1. Sn$_4$PbMgSe$_6$ (No. 12): r2SCAN density 6.069 g/cc, mean nearest-neighbour (NN) spacing 2.848 Å, a-axis lattice constant 7.378 Å, cell length b 12.57 Å, unit cell dimension c 7.355 Å, conventional unit cell angle β 108.8 °
2. LiMnIrO$_6$ (No. 162): r2SCAN density 6.209 g/cc, mean nearest-neighbour (NN) spacing 1.919 Å, a-axis lattice constant 5.037 Å, unit cell dimension c 8.523 Å
3. Hf$_2$ZrNi$_4$P$_4$ (No. 121): r2SCAN density 8.244 g/cc, mean nearest-neighbour (NN) spacing 2.357 Å, a-axis lattice constant 5.456 Å, unit cell dimension c 10.92 Å, mean distance between the phosphorus site and the 4 closest atoms 2.355 Å
4. RaSrCaFeS$_6$ (No. 216), AFM stacking of FM (111) layers: PBEsol density 4.402 g/cc, mean nearest-neighbour (NN) spacing 2.506 Å